DFT results

SiC in P63mc, B dopant on the C sublattice at the Si core of the 90° Shockley partial on the basal plane, 4H polytype, Burgers vector 1/3⟨1-100⟩, line along ⟨11-20⟩, glide plane (0001), core structure: glide set, with the single-period reconstruction, one defect per 12.3 Å of line / r2SCAN / d_NN(B) at the dislocation core, q = -1: 1.94 angstrom / net atomic charge of B at the dislocation core from Löwdin population analysis, charge state -1: -1.08 e / separation between the most favourable binding site and the centre of the dislocation core in charge state -1: 2.4 angstrom / excess Voronoi volume, in the undecorated dislocation core, of the lowest-energy site for defect charge -1: 12.9 %